Task: estimate the r²SCAN result for a neutral Ta_{Nb} center in Rh₃Nb₂Ta (P4/mmm) (24-site supercell).
Answer: near-Fermi-level density of states (DOS, window half-width ≈ 0.4 eV) 0.773 states/eV per atom

Q: What does PBEsol give for a neutral Zn_{Al} center in Al₃InZn₂O₈ (R-3m) (28-site supercell)?
A: The theoretical max. energy gap near EF is 2.372 eV and the theoretical E_LUMO − E_HOMO is 0.000 eV.

Task: estimate the optB88-vdW result for AuNb₈(100) surface (I4/mmm) (d_slab = 19.3 Å).
Answer: E_vac − EF 4.0 eV

Task: estimate the vdW-DF result for RuTa₂CN₂ (Pm).
Answer: V/N 12 Å3/atom